According to MACE-MPA-0 (machine-learned potential), monoclinic Sr2UCuAgS5 (Cm, No. 8) has a K_0 of 44 GPa.